First-principles data

Tl₂Pu₂Br₇ (Cmmm); r2SCAN+rVV10; Pu-projected spin moment magnitude from a calculation with spin-orbit coupling: 5.05 μ_B; total spin moment (SOC included): 10.72 μB per formula unit
Cs₂RbCmF₆ (Fm-3m); r2SCAN meta-GGA; size of the spin moment μS per curium atom with spin-orbit interaction included: 6.16 μ_B; total spin moment (SOC included): 6.83 μB per formula unit
VICl (C2/m); r2SCAN+U+rVV10; V-projected spin moment magnitude from a calculation with spin-orbit coupling: 2.51 μ_B
Y₁₂Co₆Bi (Im-3); r2SCAN meta-GGA; Co-projected spin moment magnitude from a calculation with spin-orbit coupling: 0.95 μ_B; total spin moment (SOC included): 1.12 μB per formula unit
GdIrSi₃ (I4mm); r2SCAN meta-GGA; Gd-projected spin moment magnitude from a calculation with spin-orbit coupling: 7.02 μ_B
Zr6Co5Ir (Cmmm); r2SCAN meta-GGA; Zr-projected spin moment magnitude from a calculation with spin-orbit coupling: 0.15 μ_B; Co-projected spin moment magnitude from a calculation with spin-orbit coupling: 1.56 μ_B; Ir-projected spin moment magnitude from a calculation with spin-orbit coupling: 0.20 μ_B; total spin moment (SOC included): 5.75 μB per formula unit
LaGdO2Te (I4mm); r2SCAN meta-GGA; Gd-projected spin moment magnitude from a calculation with spin-orbit coupling: 6.83 μ_B
Cs₃Y₂US₆ (C2/m); r2SCAN+rVV10; U-projected spin moment magnitude from a calculation with spin-orbit coupling: 2.43 μ_B; total spin moment (SOC included): 2.86 μB per formula unit
TlBa₂PuO₆ (C2/m); r2SCAN+U; Pu-projected spin moment magnitude from a calculation with spin-orbit coupling: 1.20 μ_B
Pb₂V₅O₁₂ (P2/c); r2SCAN+U; V-projected spin moment magnitude from a calculation with spin-orbit coupling: 0.71 μ_B
KCoTaSe₃ (P2₁/m); r2SCAN meta-GGA; Co-projected spin moment magnitude from a calculation with spin-orbit coupling: 1.58 μ_B; Ta-projected spin moment magnitude from a calculation with spin-orbit coupling: 0.31 μ_B
RbAuPuSe₃ (Cmcm); r2SCAN+rVV10; Pu-projected spin moment magnitude from a calculation with spin-orbit coupling: 4.10 μ_B
HgNp₂Cl₆ (C2/m); r2SCAN+rVV10; Np-projected spin moment magnitude from a calculation with spin-orbit coupling: 3.53 μ_B
PdSbF₆ (Fm-3m); r2SCAN meta-GGA; Pd-projected spin moment magnitude from a calculation with spin-orbit coupling: 1.03 μ_B; total spin moment (SOC included): 1.01 μB per formula unit
CsCrSnCl6 (P312); r2SCAN+U+rVV10; Cr-projected spin moment magnitude from a calculation with spin-orbit coupling: 2.73 μ_B
V₂Pd₄Pt₃ (C2/m); r2SCAN meta-GGA; V-projected spin moment magnitude from a calculation with spin-orbit coupling: 1.27 μ_B